Simulation summary

- HF-induced rupture of the Si–Si bond in the model silicon cluster Si(SiH3)F2-SiH3 in water with HCl present, 1 mol dm⁻³ preassociated etchant, 3 further water molecules treated explicitly, direct adduct-free route, not the lowest-lying one located: ωB97M-V/C-PCM//B3LYP-D4 (remark: this method missed its lab check) Gibbs energy barrier at 25 °C (largest rise from the reactants or any minimum reached first) 122.0 kJ/mol
- 4H-silicon carbide, C_i–B_Si center, 4H polytype, charge -1, Cs symmetry, local vibrational mode: the 2nd highest of 3: r2SCAN share of the mode's kinetic energy (on the defect's B) 0.47, share of the mode's kinetic energy (on a C 1.57 Å from the defect's B) 0.34, share of the mode's kinetic energy (on a C 1.61 Å from the defect's B) 0.09, angle of the motion from the c axis (for the defect's B) 16 degrees
- interstitial H near SiO2 on Si-strained Si0.5Ge0.5(001), 8.4 Å into the Si0.5Ge0.5 from interface 1, bonded to 1 Ge + 1 Si at charge +1, bonded to 1 Si at charge -1, Fermi level at the VBM of Si0.5Ge0.5, against H2 molecules: HSE06 (remark: one site in one model; not checked against measurements) formation energy (charge +1) 1.33 eV, formation energy (charge 0) 1.85 eV, formation energy (charge -1) 1.80 eV
- added fluorine atom in amorphous MoN, ensemble average over cells, strongest binding site half occupied when equilibrated with ideal F2 gas: PBEsol on rescaled r2SCAN geometries (remark: not checked against measurements; a most stable site has a host atom moved to another place, and a lower one may have been missed; a learned potential made the glass) log10 of the gas pressure in bar (25 °C) -95.7, log10 of the gas pressure in bar (100 °C) -74.8, log10 of the gas pressure in bar (400 °C) -37.7
- ZB gallium arsenide, Ba_Ga defect, off-centre Ba configuration, q = -1, n_def = 1 × 10^20 cm^-3, phonon–electron scattering omitted: r2SCAN + T-matrix and Boltzmann transport (remark: this method missed its lab check on dopants that give free carriers; rough, as an atom is too loosely held to be harmonic) mean phonon-defect scattering rate from the mass change alone (0.5 THz) 0.011 ns⁻¹, mean phonon-defect scattering rate from the mass change alone (1 THz) 0.26 ns⁻¹, mean phonon-defect scattering rate from the mass change alone (1.5 THz) 3.2 ns⁻¹, mean phonon-defect scattering rate from the mass change alone (2 THz) 29 ns⁻¹, mean phonon-defect scattering rate from the mass change alone (3 THz) 15 ns⁻¹, mean phonon-defect scattering rate from the mass change alone (4 THz) 3.8 ns⁻¹
- MgO (space group Fm-3m), Cl migration by the interstitial mechanism, path: the lowest for long-range travel, charge +1: r2SCAN (remark: a rival form or path lies close; not checked against measurements) migration barrier at a hydrostatic volume change of -1.5% 2.071 eV, migration barrier at a hydrostatic volume change of +1.5% 2.094 eV, migration barrier at -2% biaxial strain in the (001) plane in the most favourable orientation 1.802 eV, migration barrier at +2% biaxial strain in the (001) plane in the most favourable orientation 1.826 eV, migration barrier at -1% strain under uniaxial stress along [110] in the most favourable orientation 2.090 eV, migration barrier at +1% strain under uniaxial stress along [110] in the most favourable orientation 1.999 eV
- amorphous Ta2O5 with 4.7 OH per 100 Å² of surface, reaction [C4H9S]* + Ru(tmm)(CO)3 → [C4H9S]Ru(tmm)(CO)2* + CO (Ru(tmm)(CO)3 = tricarbonyl(trimethylenemethane)ruthenium) at a full inhibitor layer of butanethiol (bound by BuSH + OH* → C4H9S* + H2O; 3.1 per nm²), less one molecule per cell,, 1.27 nm² supercell, gas pressure 10 Pa: transition-state theory on r2SCAN+rVV10 (remark: not checked against measurements; an unconfirmed saddle; one patch of a glass that a learned potential made; the slab has a lower form; with estimated vibrations) log10 of the prefactor of the reaction from the adsorbed state in s⁻¹ (250 °C) 12.4, log10 of the rate constant of the reaction from the adsorbed state in s⁻¹ (250 °C) -6.7
- slab model of the orthorhombic Pca21 HfO2 (001) surface (free-standing, 8 cation layers), polar direction c, O → 2 F exchanges at a density of 2 per 26 Å² per surface, face signs follow the as-cut polarization: HSE06 on r2SCAN+rVV10 geometries (remark: not checked against measurements) energy of the crystal that it was cut from relative to the bulk monoclinic (P21/c) phase 72.4 meV per cation
- Cu_ML/Mo(110) (pseudomorphic): RPBE (remark: the added element's arrangement is assumed) work function 4.14 eV
- non-crystalline Ga-Zn oxide of metal composition Ga:Zn = 5:1, Ga atom (neighbours O at 1.80, 1.83, 1.88 and 1.90 Å; nearest metal Ga at 3.06 Å; 4.47 Å from the defect) at an O vacancy (charge +1; the missing O was bonded to 3 Ga; nearest metals Ga at 1.7 Å, Ga at 1.7 Å, Ga at 1.9 Å, Ga at 3.2 Å and Zn at 3.3 Å): HSE06 on r2SCAN geometries (remark: a learned potential made the glass; this form is never the stable one in HSE06) net s spin on the atom (in its PAW sphere) 0.009 electrons, net p spin on the atom (in its PAW sphere) 0.011 electrons, net d spin on the atom (in its PAW sphere) 0.002 electrons
- InGaZnO4 quenched into the amorphous state at 3 K ps⁻¹, In atom (bonded to 5 O; to 6 O without the defect; 2.57 Å from the defect) at an O vacancy holding two H (charge +2; as one H on metal and a hydroxyl; the missing O was bonded to 1 In, 1 Ga and 2 Zn; nearest metals Ga at 1.9 Å, Zn at 2.1 Å, Zn at 2.5 Å, In at 2.6 Å and Ga at 3.5 Å): r2SCAN (remark: not checked against measurements; a learned potential made the glass; includes a lasting rearrangement of the glass; without the cell's charged background, about 0.2 eV higher per unit of positive charge; with the core hole its sign may differ) initial-state In 1s binding-energy shift (relative to its element's mean in the defect-free film) 0.77 eV, initial-state In 1s binding-energy shift (relative to the same atom without the defect) 0.22 eV
- (111) face of TiN with a full O adlayer, one-third H-capped, occupying the positions of the missing next N layer, F atom (in C4HF5, which has no bond to the surface; bonded to C; F-C 1.32 Å; one of 4 alike) of reacted hexafluorobutadiene (split into C4HF5 (with H from the slab, with no bond to the surface) and HF (with H from the slab, with no bond to the surface)), adsorbed at an areal density of 1.08/nm²: RPBE ΔSCF on r2SCAN+rVV10 geometries (remark: not checked against measurements; an idealized termination; other products may be lower) core-level F 1s binding-energy shift (relative to F bonded to C in gaseous C4F6, 1.31 Å from its heavy neighbour, after adding the adsorbate-free surface's work function) -3.61 eV
- cubic aluminum (space group Fm-3m), Mn_Al defect: RPBE local moment on the solute 2.6 μB, change in the total moment from the defect 2.5 μB
- non-crystalline Ga-Zn oxide of metal composition Ga:Zn = 2:1, O atom (bonded to 2 Ga and 1 Zn at 1.83 to 1.98 Å) (the lower in coupling of 2 such), non-defective cell, melt-quench realization 2: HSE06 on r2SCAN geometries (remark: such values missed their lab check; a learned potential made the glass) quadrupole coupling C_Q of ¹⁷O 4.78 MHz
- amorphous Ga2O3, Ga atom (bonded to 4 O and 1 H; to 5 O without the defect; 1.78 Å from the defect) at an O vacancy holding one H (charge -1; as H on metal; the missing O was bonded to 3 Ga; nearest metals Ga at 1.8 Å, Ga at 1.9 Å, Ga at 2.4 Å, Ga at 3.3 Å and Ga at 3.6 Å): HSE06 on r2SCAN geometries (remark: such values missed their lab check; a learned potential made the glass; metals trap two of the electrons, and in HSE06 such forms are almost never as stable as charge +1) quadrupole coupling C_Q of ⁷¹Ga 11.1 MHz
- beta-silicon nitride, H_i–C_N center, lowest-energy configuration for each charge state: r2SCAN (remark: the pair may not be bound; not checked against measurements) relaxation volume (charge +2, Fermi level at the valence band top) 4.5 Å³, relaxation volume (charge +2, Fermi level at the conduction band bottom) 9.1 Å³, slope of the formation energy with tensile biaxial strain in the (001) plane (charge +2, Fermi level at the valence band top) -327 meV/%, slope of the formation energy with tensile strain under uniaxial stress along [100] (charge +2, Fermi level at the valence band top) -94 meV/%
- gas-phase dissociation MoO(NMe2)2⁺ → MoO(NMe2) + NMe2⁺: ωB97M-V//ωB97X-D3(BJ) (remark: not checked against measurements; a ground state's spin is unsure; the ion is taken intact, though it has a lower isomer) dissociation energy at 0 K 5.76 eV
- O at the Σ5 (210)[001] symmetric tilt grain boundary in fcc Cu, 1.17 solute atoms per nm²: RPBE (remark: the same calculation in r2SCAN missed its lab check) segregation energy from its most stable site in bulk Cu (negative if bound) (most stable site) -0.99 eV
- free-standing (111) slab of monoclinic (P21/c) Hf0.5Zr0.5O2 with 4 cation layers, Hf/Zr/Hf/Zr plane sequence, bare faces: r2SCAN+rVV10 (remark: not checked against measurements) surface stress along the cell's 7.29 Å edge (positive if tensile) 4.72 N/m, surface stress perpendicular to the cell's 7.29 Å edge (positive if tensile) 2.10 N/m, magnitude of the shear surface stress along the cell's 7.29 Å edge 1.36 N/m
- Si2N2O/Si(001) interface, O atom (bonded to 2 Si at 1.60 to 1.62 Å with an angle of 116°; 2.6 Å from the defect's centre; 4.1 Å into the amorphous Si2N2O from the interface) at a Si dangling bond (backed by two N and one O) with added OH (charge 0; 3.9 Å into the amorphous Si2N2O from the interface) in a stack: PBEsol ΔSCF on HSE06 geometries (remark: atoms' shifts narrowly missed their lab check; one small model of the interface) core-level O 1s binding-energy shift (relative to the mean line inside the amorphous Si2N2O without the defect) 0.73 eV, initial-state part of the O 1s shift (relative to the mean line inside the amorphous Si2N2O without the defect) 0.61 eV, final-state (screening) part of the O 1s shift (relative to the mean line inside the amorphous Si2N2O without the defect) 0.12 eV
- amorphous Si4O5N2, one N2 molecule, at one cell's lowest site, centred 3.06 Å from the nearest atom of the undisturbed glass, closest contact N to O 2.93 Å: PBE0-D3(BJ) on r2SCAN+rVV10 geometries (remark: not checked against measurements; a learned potential made the glass) solution energy (from the free gas, negative if bound) -0.27 eV
- Hf0.5Zr0.5O2:Sr (3.12 cat%) in the monoclinic P21/c phase with compensating V_O on 1.56% of sites, Zr16Hf15SrO63 SQS supercell, one configuration, matched to the polar phase's (111) plane at +1% biaxial strain, own lowest-energy orientation: r2SCAN+rVV10 (remark: not checked against measurements) mean static permittivity (at fixed strain) 19.9, static permittivity normal to the film (at fixed strain, with its long axis at about 55° to the film's normal, its twofold axis at about 55° to the film's normal and the normal within its obtuse angle) 21.5, mean optical permittivity 4.85, lowest principal static permittivity (at fixed strain) 17.6, middle principal static permittivity (at fixed strain) 20.3, highest principal static permittivity (at fixed strain) 21.8
- the reaction SiHOCH3* → SiOCH3* + H* on Si-terminated HfSi(210) (axes b < c < a): rev-vdW-DF2 (remark: this method missed its lab check) activation barrier from the adsorbed reactant 0.49 eV
- 2×1-reconstructed clean Si(001) surface at +1.5% biaxial in-plane strain, reaction SiHCl3(g) → SiHCl2* + Cl* (dissociative adsorption; the two halves go to the two atoms of one dimer) at whichever two nearby dimer atoms give the lowest path (bare Si and bare Si), 2.44 nm² surface cell: transition-state theory on rev-vdW-DF2//r2SCAN+rVV10 (remark: r2SCAN+rVV10 missed its lab check on barriers; a barrierless path may exist) log10 of the rate constant of crossing the barrier in s⁻¹ (from the adsorbed state, 800 °C) 11.2, log10 of the rate constant of crossing the barrier in s⁻¹ (from the adsorbed state, 1000 °C) 11.3
- substitutional I impurity at a lattice site 0.7 Å beneath the (10-10) surface of Ru, off-site relaxation of I: BEEF-vdW on rescaled rev-vdW-DF2 geometries (remark: the same calculation in rev-vdW-DF2 missed its lab check on pure metals) substitution energy (I taken from gaseous HI minus ½ H2, Ru returned to solid Ru) -1.27 eV, segregation energy (from the like site 4.6 Å deep, negative if this site is favored) -5.00 eV
- SiF3I* → SiF2I* + F* on the Si-terminated NiSi2(111) surface: harmonic transition-state theory on optB88-vdW//rev-vdW-DF2 (remark: the same calculation in rev-vdW-DF2 missed its lab check on barriers; the path may rise further; only an estimate, as no saddle converged) log10 of the forward rate constant in s⁻¹ (200 °C) 7.4, log10 of the forward rate constant in s⁻¹ (300 °C) 8.2, log10 of the forward rate constant in s⁻¹ (400 °C) 8.8, log10 of the backward rate constant in s⁻¹ (300 °C, per site at unit coverages) 2.0, log10 of the reaction probability per collision from the gas (300 °C) -4.6
- the gas-phase reaction WO2F2 → WOF2 + O: CCSD(T)//PBE0-D3(BJ) (remark: not checked against measurements) bond dissociation enthalpy at 298 K 678.9 kJ/mol
- oxygen vacancy near the a-HfO2/a-InGaZn4O7 interface, 6.7 Å into the amorphous InGaZn4O7 from interface 1, total charge +2, reaction: H in the O vacancy + H on a nearby anion → the vacancy + H2: r2SCAN + transition-state theory with a kT/h prefactor (remark: one path at one site in one model; an end point may not be fully relaxed; may include a change elsewhere in the stack; not checked against measurements) log10 of the zero-point-corrected reverse rate per second (at 125 °C) 8.5, log10 of the zero-point-corrected reverse rate per second (at 400 °C) 10.5
- tetragonal (P42/nmc) Hf0.25Zr0.75O2 with Gd on 12.5% of the cation sites and compensating vacancies on 3.12% of the O sites, stress-free, one quasi-random Zr21Hf7Gd4O62 cell: LDA (remark: the same calculation in r2SCAN+rVV10 missed its lab check; the atoms moved further after the cell was relaxed, which leaves some stress) mean static permittivity (at fixed strain) 35.4, lowest principal static permittivity (at fixed strain) 28.3, middle principal static permittivity (at fixed strain) 35.6, highest principal static permittivity (at fixed strain) 42.3
- monoclinic (P21/c) ZrO2 with La on 6.25% of the cation sites and compensating vacancies on 1.56% of the O sites, clamped to the polar phase's (001) plane at 0% biaxial strain, in its own lowest orientation, one quasi-random Zr30La2O63 cell: HSE06 on r2SCAN+rVV10 geometries (remark: not checked against measurements) calculated band gap (counting any defect levels) 5.04 eV
- reaction NiCl2(g) + e⁻ → NiCl⁻(g) + Cl(g): r2SCAN-D4//ωB97X-D3(BJ) (remark: not checked against measurements; a ground state's spin is unsure) thermochemical threshold energy at 0 K 2.64 eV
- gaseous ZnMe(CH2Ph), name: (benzyl)(methyl)zinc: ωB97M-V//ωB97X-D3(BJ) (remark: the ion is at best metastable) Zn 4s share of the extra electron's orbital in the relaxed anion 34 %, C 2p share of the extra electron's orbital in the relaxed anion 18 %, C 2s share of the extra electron's orbital in the relaxed anion 6 %, share of the extra electron's orbital in the relaxed anion that lies outside the free atoms' occupied shells 39 %, root-mean-square radius of the extra electron's orbital in the relaxed anion 2.9 Å